Calculated properties

Within PET-OMat-S (machine-learned potential), the neutral W vacancy in WTaS$_{3}$Te (space group P3m1) (relative to the pure elements, supercell of 24 atoms) (remark: doubtful: it includes the strain energy of another functional's geometry) is found to have a formation energy of 2.99 eV. Within DFT (LDA), the neutral Ga vacancy in GaIn$_{2}$N$_{3}$ (space group C2/m) (+2.25% biaxial strain in the (10-10) plane (cubic {211}), 24-atom supercell, referenced to the pure elements) is found to have a formation energy of 5.09 eV. A neutral Al antisite on the Cu site (next to 7 Al, 3 Cu and 1 Pt) in Al$_{5}$Cu$_{2}$Ni$_{2}$Pt (space group P3m1) (relative to the pure elements, supercell of 30 atoms) was studied in DFT (r2SCAN) (remark: doubtful: it includes the strain energy of another functional's geometry), where its formation energy equals -0.16 eV. Neutral interstitial O in AlSc$_{2}$N$_{3}$ (space group P2$_{1}$/m) (relative to the pure elements, supercell of 24 atoms) was studied in DFT (r2SCAN), where its formation energy equals -1.55 eV. Within optB88-vdW, the neutral Se vacancy (next to 3 Mo) in MoNbS$_{2}$Se$_{2}$ (space group P3m1) (relative to the pure elements, supercell of 24 atoms) (remark: doubtful: it includes the strain energy of another functional's geometry) is found to have a formation energy of 2.95 eV. Within DFT (PBE), a neutral Ru antisite on the Bi site in RuBiO$_{3}$ (space group R3c) (relative to the pure elements, supercell of 30 atoms) (remark: doubtful: it includes the strain energy of another functional's geometry) is found to have a formation energy of 1.61 eV. A neutral Sb-on-Bi antisite in In2SbBi (space group R3m) (under +0.8% of biaxial strain in the (0001) plane ({111} on the underlying cubic axes), 28-atom cell, from the pure elements) was studied in MACE-MPA-0+D3(BJ) (machine-learned potential), where its formation energy equals -0.30 eV. Within optB88-vdW, the neutral Ru vacancy (next to 4 Pt and 8 Ru) in Pt$_{5}$Ru$_{3}$ (space group C2/m) (24-site supercell, μ_Ru at the Ru-rich limit) (remark: doubtful: it includes the strain energy of another functional's geometry) is found to have a formation energy of 1.59 eV. A neutral V_Ca center in ordered Sr₀.₅Ca₀.₅CO₃ (space group Pmc2₁, #26) (40-atom supercell, referenced to the pure elements) was studied in DFT (PBE), where its formation energy equals 8.83 eV. Within SevenNet-l3i5 (machine-learned potential), a neutral In vacancy in GdInN2 (space group R-3m) (28-atom cell, from the pure elements) is found to have a formation energy of 2.88 eV. The neutral N vacancy (site 2 of 4) in Ga$_{3}$InN$_{4}$ (space group P3m1) (relative to the pure elements, supercell of 32 atoms) was studied in DFT (LDA) (remark: doubtful: it includes the strain energy of another functional's geometry), where its formation energy equals 3.90 eV. Within DFT (LDA), the neutral Ga vacancy in GaInS$_{3}$ (space group R3c) (relative to the pure elements, supercell of 30 atoms) (remark: doubtful: it includes the strain energy of another functional's geometry) is found to have a formation energy of 4.72 eV. Neutral interstitial Ba in Pd$_{2}$BaAs$_{2}$ (space group P2/m) (relative to the pure elements, supercell of 30 atoms) was studied in PET-MAD-S 1.6 (machine-learned potential), where its formation energy equals 1.27 eV. A neutral Al antisite on the In site in Al$_{2}$GaIn$_{2}$P$_{5}$ (space group Cm) (relative to the pure elements, supercell of 30 atoms) was studied in DFT (PBE) (remark: doubtful: it includes the strain energy of another functional's geometry), where its formation energy equals -0.89 eV. The neutral Pb vacancy in PbSnGe$_{2}$Se$_{4}$ (space group Pm) (relative to the pure elements, supercell of 32 atoms) was studied in rVV10, where its formation energy equals 2.22 eV. The neutral Ti vacancy (site 1 of 3) in Ti$_{3}$SrBa$_{2}$O$_{9}$ (space group Amm2) (relative to the pure elements, supercell of 30 atoms) was studied in DFT (PBEsol), where its formation energy equals 14.88 eV. Within PET-OMat-S (machine-learned potential), the neutral Nb vacancy (next to 2 C and 4 N) in Nb$_{4}$CN$_{3}$ (space group Fmm2) (relative to the pure elements, supercell of 24 atoms) is found to have a formation energy of 4.59 eV. Neutral interstitial Li in BiLiF$_{6}$ (space group R-3) (relative to the pure elements, supercell of 32 atoms) was studied in DFT (LDA) (remark: doubtful: it includes the strain energy of another functional's geometry), where its formation energy equals -5.31 eV. The neutral Mg vacancy in AlPt$_{2}$Mg$_{3}$ (space group Fd-3m) (relative to the pure elements, supercell of 24 atoms) was studied in DFT (PBEsol) (remark: doubtful), where its formation energy equals 2.00 eV. A neutral S antisite on the Sn site in 2H-SnS$_{2}$ (+1% biaxial (0001) strain, 27-atom supercell, Sn-rich conditions) was studied in SevenNet-0+D3(BJ) (machine-learned potential), where its formation energy equals 3.49 eV. Within MACE-MPA-0 (machine-learned potential), neutral interstitial K in NiPtK$_{4}$H$_{4}$ (space group P4/mmm) (relative to the pure elements, supercell of 30 atoms) is found to have a formation energy of 1.28 eV. Within DFT (PBEsol), a neutral Ga_In center (4-fold site) in ordered InGa₀.₅Al₀.₅O₃ (space group P1, #1) (30-atom supercell, referenced to the pure elements) (remark: doubtful) is found to have a formation energy of -1.36 eV. A neutral N vacancy in InAlNSb (space group R3m) (28-atom cell, from the pure elements) was studied in DFT (PBEsol) (remark: doubtful: it includes the strain energy of another functional's geometry), where its formation energy equals 0.19 eV. Within DFT (PBE), neutral interstitial P in Al$_{2}$Ga$_{2}$PAs$_{3}$ (space group P3m1) (relative to the pure elements, supercell of 32 atoms) is found to have a formation energy of 2.55 eV. The neutral Ta vacancy in MoTaN$_{2}$ (space group P-3m1) (relative to the pure elements, supercell of 36 atoms) was studied in DFT (PBEsol), where its formation energy equals 1.76 eV. Within DFT (LDA), the neutral Sn vacancy in SnTiSe$_{4}$ (space group P3m1) (relative to the pure elements, supercell of 24 atoms) (remark: doubtful: it includes the strain energy of another functional's geometry) is found to have a formation energy of 2.54 eV. Within PET-OMAD-S (machine-learned potential), neutral interstitial S in MoWS$_{2}$Se$_{2}$ (space group P-6m2) (relative to the pure elements, supercell of 24 atoms) (remark: doubtful: it includes the strain energy of another functional's geometry) is found to have a formation energy of 2.87 eV. Within DFT (PBEsol), neutral interstitial Cr in CrF$_{3}$ (space group R-3c) (32-site supercell, μ_Cr at the Cr-rich limit) is found to have a formation energy of 3.32 eV. The neutral O vacancy (next to 1 Ge) in Sn$_{2}$GeSiO$_{8}$ (space group I-4) (relative to the pure elements, supercell of 24 atoms) was studied in BLYP (remark: doubtful: it includes the strain energy of another functional's geometry), where its formation energy equals 2.62 eV. Neutral interstitial Ni in Sn$_{2}$NiPtZr$_{2}$ (space group R3m) (relative to the pure elements, supercell of 24 atoms) was studied in DFT (PBE) (remark: doubtful: it includes the strain energy of another functional's geometry), where its formation energy equals 0.82 eV. Within MACE-MPA-0 (machine-learned potential), a neutral Nb antisite on the W site in WNbSe$_{2}$Te$_{2}$ (space group P-6m2) (relative to the pure elements, supercell of 24 atoms) (remark: doubtful: it includes the strain energy of another functional's geometry) is found to have a formation energy of -1.28 eV. Within DFT (PBEsol), the neutral Bi vacancy (4-fold site) in Bi$_{2}$NiPdY$_{2}$ (space group R3m) (relative to the pure elements, supercell of 24 atoms) is found to have a formation energy of 3.78 eV.